Calculated properties

Crystal, Space group, System, Method, Remark, Result
Co2FeGa, Fm-3m, uniaxially strained by +1.5% along [111], HSE06 hybrid DFT, -, lowest optical phonon at the zone centre (negative if imaginary) 188.2 cm⁻¹
S5V2, P2_1/m, -0.5% (001) biaxial strain, DFT-LDA, -, "energy relative to the unstrained cell 0.404 meV/atom; mean in-plane stress, positive in tension -0.699 GPa"
Mg3O4V, Cmmm, -, r2SCAN meta-GGA, not the ground state, volume 9.5 Å³/atom
TiV, Imma, -, HSE06 hybrid DFT, -, lowest optical phonon at the zone centre (negative if imaginary) -96.52 cm⁻¹
BiCdF6Rb, P312, -, mBEEF, -, volume 20.7 Å³/atom
Ag5BiF8, C2/m, -, DFT (PBEsol), -, elastic Debye temperature 124.6 K
Ca2Sn3O8, C2/m, +1% uniaxial strain along [010], r2SCAN+D3(BJ), -, mean electronic relative permittivity 3.450; long-wavelength refractive index (mean over directions) 1.857
Co2FeNNi, P4/mmm, lattice fixed to that of FeCo2PdN, HSE06 hybrid DFT, without LO-TO splitting, highest zone-center phonon 679 cm-1